With rev-vdW-DF2//r2SCAN+rVV10, we obtain for bis(cyclopentadienyl)dimethylhafnium adsorbed on amorphous SiO2 with 4.1 OH per nm² (1.45 nm² cell) (remark: not checked against measurements; one patch of a glass that a learned potential made; the slab has a lower form) an energy of molecular adsorption, with negative values meaning bound of -1.09 eV.

Calculations on MoCl5 adsorbed on a full inhibitor layer of benzenethiol (bound by PhSH → C6H5S* + ½ H2; 2.8 per nm²), less one molecule per cell, on bare TiN(100) (1.78 nm² cell) with rev-vdW-DF2//r2SCAN+rVV10 (remark: not checked against measurements; the inhibitors move aside, over an unknown barrier) yield an energy of molecular adsorption, with negative values meaning bound of -4.80 eV.